Task: estimate the r2SCAN ΔSCF on r2SCAN+rVV10 geometries result for a surface Mo atom (bonded to 10 Mo, and to 2 C of the adsorbate; 0.1 Å above the adsorbate-free surface's top heavy atom; one of 2 alike) beside intact adsorbed hexafluoroacetylacetone (enol) on pristine molybdenum (110) substrate (coverage = 0.89/nm2) (remark: its lab check passed, but had no case like this).
Answer: Mo 3d5/2 BE (vs. E$_{F}$, one-point calibration to experiment) 227.65 eV, ΔE$_{B}$(Mo 3d5/2) relative to the substrate line -0.25 eV, initial-state contribution to the substrate-referenced molybdenum 3d5/2 binding-energy shift -0.19 eV and final-state term of ΔE$_{B}$(Mo 3d5/2) relative to the substrate peak -0.06 eV